First-principles data

HSE06 predicts that the (101̄1) face of W₆Ni₇ in R3̄m (d_slab = 4.0 Å) has a near-Fermi-level density of states (DOS, window half-width ≈ 0.2 eV) of 0.645 states/eV per atom.
HSEsol gives the (110) face of Mg₂AuAg in Fm3̄m (d_slab = 6.9 Å) a calculated band gap E_g of 0.0 eV.
r2SCAN+rVV10 gives a neutral native sulfur interstitial (Sᵢ) in Pb₂CdSn₂S₅ in C2/m (supercell size: 30 atoms, reference: pure elements) a formation enthalpy of 0.9 eV.
PBEsol predicts that the (100) face of CaBiS₂Cl in C2/m (d_slab = 6.6 Å) has an E_vac − E_CBM of 3.9 eV.
r²SCAN gives P substituting for N in Sr3MnN3 in P63/m (1 in 12) a near-Fermi-level density of states (DOS, window half-width ≈ 0.4 eV) of 0.311 states/eV per atom, a DOS spin polarization near E_F of 77.46 %, a net spin magnetic moment per cell of 6 μB and a maximum local spin moment of 1.733 μB.
r2SCAN+D3(BJ) predicts that a sheet of Sb4S2SeTe3 in Cm (1 layer) has a cleaving energy of 0.3 J/m^2.
PET-OMat-S (machine-learned potential) gives the (100) face of MgMnP in P4/nmm (d_slab = 9.3 Å) a specific surface energy of 1.2 J/m^2.
r²SCAN gives PdGaO2 in R-3m a lattice parameter a of 2.928 Å, a length of lattice vector c of 18.22 Å, a ρ of 7.661 g/cm³, an average nearest-neighbor distance ⟨d_NN⟩ of 1.984 Å and a shortest nearest-neighbor distance of 1.972 Å.